Simulation summary

PET-OMat-S (machine-learned potential) gives Sc$_5$Ag$_4$Sn [P4/mmm, tetragonal] (in the unit cell of Sc$_5$Ag$_4$Al) a C44 of 46.69 GPa and a ν (Hill average) of 0.380.

MACE-MPA-0 (machine-learned potential) predicts that Mn$_3$Hg$_3$S$_4$Te$_2$ [P3m1, trigonal] has a C44 of 11.43 GPa, a ν (Hill average) of 0.353, a polycrystalline longitudinal sound velocity of 3.138 km/s, a shear sound speed (polycrystalline) of 1.494 km/s and a Debye temperature Θ$_D$ from the average sound velocity of 165.1 K.

PET-OMat-S (machine-learned potential) gives NiCu$_4$ [I4/mmm, tetragonal] a C44 of 90.96 GPa, a ν (Hill average) of 0.336, a polycrystalline longitudinal sound velocity of 5.068 km/s, a shear sound speed (polycrystalline) of 2.521 km/s and a Debye temperature Θ$_D$ from the average sound velocity of 372.8 K.

PBEsol predicts that KCuC$_2$N$_2$ [R$\bar{3}$m, rhombohedral] has a C44 of 0.22 GPa.

HSE06 predicts that Sr$_2$In [P$\bar{6}$2m, hexagonal] has a C44 of 17.72 GPa, a ν (Hill average) of 0.246, a polycrystalline longitudinal sound velocity of 3.171 km/s, a shear sound speed (polycrystalline) of 1.839 km/s and a Debye temperature Θ$_D$ from the average sound velocity of 176.5 K.

MACE-MPA-0 (machine-learned potential) gives SrPdBi$_2$O$_6$ [R3, rhombohedral] (remark: doubtful: the cell is unstable against strain in DFT) a C44 of 33.46 GPa, a ν (Hill average) of 0.412, a polycrystalline longitudinal sound velocity of 3.905 km/s, a shear sound speed (polycrystalline) of 1.509 km/s and a Debye temperature Θ$_D$ from the average sound velocity of 204.3 K.

SevenNet-l3i5 (machine-learned potential) gives NbCr$_6$Mo [P4/mmm, tetragonal] a C44 of 43.37 GPa, a ν (Hill average) of 0.413, a polycrystalline longitudinal sound velocity of 6.238 km/s, a shear sound speed (polycrystalline) of 2.396 km/s and a Debye temperature Θ$_D$ from the average sound velocity of 344.7 K.

PET-OMAD-S (machine-learned potential) gives HfNbCSi [P$\bar{3}$m1, trigonal] a C44 of 150.4 GPa, a ν (Hill average) of 0.262, a polycrystalline longitudinal sound velocity of 5.890 km/s, a shear sound speed (polycrystalline) of 3.347 km/s and a Debye temperature Θ$_D$ from the average sound velocity of 454.9 K.

SevenNet-0 (machine-learned potential) gives V$_2$Co [I4/mcm, tetragonal] a C44 of 57.42 GPa, a ν (Hill average) of 0.400, a polycrystalline longitudinal sound velocity of 6.116 km/s, a shear sound speed (polycrystalline) of 2.500 km/s and a Debye temperature Θ$_D$ from the average sound velocity of 361.2 K.

PET-OMat-S+D3(BJ) (machine-learned potential) gives Sc$_4$In$_3$N$_7$ [I4mm, tetragonal] a C44 of 126.2 GPa, a ν (Hill average) of 0.233, a polycrystalline longitudinal sound velocity of 7.505 km/s, a shear sound speed (polycrystalline) of 4.431 km/s and a Debye temperature Θ$_D$ from the average sound velocity of 640.4 K.

r2SCAN predicts that Sc$_2$RuAu [Fm$\bar{3}$m, cubic] has a C44 of 54.72 GPa, a ν (Hill average) of 0.385, a polycrystalline longitudinal sound velocity of 4.488 km/s, a shear sound speed (polycrystalline) of 1.942 km/s and a Debye temperature Θ$_D$ from the average sound velocity of 250.3 K.

EAM (force field) gives Ag$_3$Co$_3$Al [R3m, rhombohedral] a C44 of 42.60 GPa, a ν (Hill average) of 0.342, a polycrystalline longitudinal sound velocity of 4.849 km/s, a shear sound speed (polycrystalline) of 2.379 km/s and a Debye temperature Θ$_D$ from the average sound velocity of 325.8 K.